DFT results

Q: What does HSE06 at r2SCAN's lattice give for a pair made of a gallium-on-silicon substitution and a chlorine-on-carbon substitution (Ga_Si–Cl_C) in 4H-CSi [P6₃mc] (4H polytype, charge +1, Cs symmetry, atom: the defect's Cl, with 3 Si and 1 Ga as neighbours)?
A: The single-atom (Einstein) wavenumber (stiffest axis, with all other atoms held) is 308 cm-1.